Simulation summary

Task: estimate the r2SCAN+rVV10 result for AlMe3 adsorbed on bare Ge(111), with adatoms and rest atoms (2×2) (coverage 0.60 per nm², intact) (remark: at best metastable, as a reacted form is lower in r2SCAN+rVV10).
Answer: net Bader charge on the adsorbate -0.03 e and vacuum level shift on adsorption 0.32 eV

Task: estimate the r2SCAN+rVV10 result for trisilylamine adsorbed on Si(100)-(2×1), with one OH and one H on each dimer, and every OH on the same side of the row (undissociated, 0.85 molecules/nm²).
Answer: net Bader charge on the adsorbate 0.02 e and vacuum level shift on adsorption 0.06 eV

Q: What does r2SCAN+rVV10 give for C<sub>2</sub>H<sub>5</sub> adsorbate on the (101) surface of α-cristobalite SiO<sub>2</sub> with a single silanol coverage of 4.9 per nm² (undissociated, 0.61 molecules/nm²)?
A: The net Bader charge on the adsorbate is 0.04 e, the vacuum level shift on adsorption is -0.17 eV and the magnitude of the adsorbate's Hirshfeld spin moment is 0.90 μB.

Q: What does rev-vdW-DF2 give for C<sub>2</sub>H<sub>4</sub> adsorbed on Ir(111) with an I precoverage of 3.9 nm⁻² (A = 1.03 nm²)?
A: The net Bader charge on the adsorbate is -0.21 e, the work function change on adsorption is 0.03 eV and the highest harmonic wavenumber of the adsorbate is 3016 cm-1.

Q: What does r2SCAN+rVV10 give for MeNH2 adsorbed on Ru(0001), with a quarter layer of O in hcp hollows (2×2) (undissociated, 0.99 molecules/nm²)?
A: The net Bader charge on the adsorbate is 0.17 e and the work function change on adsorption is -0.92 eV.

Q: What does rev-vdW-DF2 give for F adatom on Mo(321) already carrying 16.2 Si atoms/nm² (A = 1.11 nm²) (remark: the surface itself rearranges)?
A: The net Bader charge on the adsorbate is -0.86 e, the work function change on adsorption is 0.24 eV and the highest harmonic wavenumber of the adsorbate is 622 cm-1.

Q: What does rev-vdW-DF2 give for CF3CO adsorbed on Rh(111) precovered with 4.0 N per nm² (1.01 nm² cell)?
A: The net Bader charge on the adsorbate is -0.44 e, the work function change on adsorption is 0.26 eV and the highest harmonic wavenumber of the adsorbate is 1288 cm-1.

Task: estimate the r2SCAN+rVV10 result for HNEt2 adsorbed on bare Cu(111) (undissociated, 1.14 molecules/nm²).
Answer: net Bader charge on the adsorbate 0.06 e and work function change on adsorption -1.31 eV

Q: What does rev-vdW-DF2 give for Ta(CH3O)4N adsorbed on N-terminated ε-TaN(10-11)?
A: The net Bader charge on the adsorbate is -1.28 e, the work function change on adsorption (one adsorbate per 1.96 nm²) is -0.42 eV and the highest harmonic wavenumber of the adsorbate is 3046 cm-1.

Task: estimate the r2SCAN+rVV10 result for CO on TiN(111) with θ(O) = 1 ML in the next N lattice positions and θ(H) = 1/3 ML on top of the O (undissociated, 1.08 molecules/nm²) (remark: an idealized termination).
Answer: net Bader charge on the adsorbate 0.00 e and work function change on adsorption 0.04 eV

Task: estimate the r2SCAN+rVV10 result for N<sub>2</sub>O/fluorinated α-Al<sub>2</sub>O<sub>3</sub>(0001) (15.3 bridging F nm⁻²) (undissociated, 0.73 molecules/nm²).
Answer: net Bader charge on the adsorbate 0.00 e and vacuum level shift on adsorption -0.01 eV

Q: What does r2SCAN+rVV10 give for acetylacetone (enol) adsorbed on fluorinated monoclinic HfO2(001), with 7.6 bridging F per nm² (undissociated, 0.95 molecules/nm²) (remark: one of several forms of this termination; the surface is metastable, as it has a lower form)?
A: The net Bader charge on the adsorbate is 0.10 e and the vacuum level shift on adsorption is -1.46 eV.

Q: What does rev-vdW-DF2 give for Mo((CH3)3CN)(N(CH3)2)2 adsorbed on Si-terminated hexagonal MoSi2(10-11)?
A: The net Bader charge on the adsorbate is -1.02 e, the work function change on adsorption (one adsorbate per 1.78 nm²) is -1.14 eV and the highest harmonic wavenumber of the adsorbate is 3072 cm-1.